ordered AgCl0.5I0.5 in I-42d
functional: optPBE-vdW
direction-averaged hole mass mh (harmonic mean): 0.620 m₀

beta-dicobalt diphosphate (110), 15.0 Å thick
functional: PBEsol
remark: doubtful: the cell isn't fully relaxed
maximum site-projected spin moment: 2.586 Bohr magnetons

Pd3CuGa2 (010) in Ibam, 19.7 Å thick
functional: HSE06
remark: doubtful
density of electronic states g(E) within roughly 0.2 eV on either side of the Fermi level: 0.263 states/eV per atom

Mg2GaSbN4 in Pmn21, Au substituting for Mg, 1 in 8
functional: r2SCAN
a: 6.554 angstrom
b-axis length: 5.953 angstrom
length of lattice vector c: 5.345 angstrom
average bond length at the dopant site (4 nearest neighbors): 2.271 angstrom
volume change per atom: 1.534 %

Ru7IrSi8 in Fmmm, neutral iridium-on-silicon antisite defect (next to 8 Ru), 32-site supercell, all Δμ = 0 relative to the elemental phases
functional: mBEEF
remark: doubtful: it includes the strain energy of another functional's geometry
defect formation enthalpy ΔHf: 2.8 eV

dilead trioxide (001) in Pnma, 5.9 Å thick
functional: WC
electron affinity χ: 3.8 eV

BeAg2SiSe4 in I-4, manganese substituting for silver (site 1 of 2), 10% Mn substitution
functional: PBEsol+DMFT
largest screened d-shell local moment in the paramagnetic phase: 3.899 Bohr magnetons
maximum equal-time d-shell moment: 3.942 Bohr magnetons

Ti5Al2N3 in R-3m, neutral aluminum-on-titanium antisite defect (site 2 of 3), 40-site supercell, all Δμ = 0 relative to the elemental phases
functional: PBEsol
defect formation enthalpy ΔHf: 2.0 eV

Mg4CdBeS3Te3 in Cm
functional: r2SCAN
mass per unit volume: 3.683 g/cm3
mean nearest-neighbour (NN) spacing: 2.439 angstrom
a: 15.86 angstrom
b-axis length: 4.248 angstrom
length of lattice vector c: 9.651 angstrom
cell angle beta (conventional cell): 104.6 degrees

CaMg5Sn6, slab model of the (010) surface, film thickness ca. 14 Å, Miller indices {110} in the underlying tetragonal lattice, Ag substitution at the outermost Mg positions
functional: HSE06
remark: doubtful
work function φ: 4.3 eV

La3Cu2Sn2 (100) in Immm, 8.8 Å thick
functional: LDA
remark: doubtful
work function φ: 3.1 eV

lutetium dititanate in C2/m, calcium substituting for lutetium, substituted fraction x = 1/6
functional: r2SCAN
remark: doubtful: the moment doesn't fit the electron count, so bands are partly filled on this k-mesh
theoretical widest gap in the density of states around EF: 4.107 eV
theoretical electronic gap between occupied and empty levels: 0.000 eV

Sr2ZnO3 (001) in C2/c, 5.9 Å thick
functional: PBEsol
E_vac − E_VBM: 4.5 eV

CaPdAgSi2 in I-4m2, (100) surface, 8.4 Å film
functional: HSE06
work function φ: 3.9 eV

VB3 in R-3m, neutral interstitial boron, 32 atoms/cell
functional: mBEEF
density of electronic states g(E) within roughly 0.4 eV on either side of the Fermi level: 0.216 states/eV per atom

NiPtAl2O8 in Pmmm
functional: MACE-MPA-0 (machine-learned potential)
remark: doubtful: the cell and its end members may not have kept one structure
ΔH_mix relative to PtAlO4 (Pmmm) and NiAlO4 (Pmmm): -15.78 meV per atom